HSE06 gives an Ir-for-Si substitution in low quartz (silicon(IV) oxide) (charge -3, spin 1, about C1 symmetry, nucleus: O with 1 Si at 1.56 Å and 1 Ir at 2.18 Å, 2.18 Å from the atom with the most spin) (remark: the ground state is unsure) a spin-up minus spin-down p occupation in the atom's PAW sphere of 0.114 electrons.